Simulation summary

compound  case  theory  remark  quadrupole coupling C_Q of ⁶⁷Zn [MHz]
non-crystalline InGaZnO4  Zn atom (bonded to 4 O; 3.53 Å from the defect) at an O vacancy holding two H (charge 0; as two H on metals; the missing O was bonded to 2 In and 1 Ga; nearest metals In at 2.0 Å, Ga at 2.0 Å, In at 2.9 Å, Ga at 3.6 Å and Ga at 3.9 Å)  HSE06 on r2SCAN geometries  such values missed their lab check; a learned potential made the glass; includes a lasting rearrangement of the glass  20.9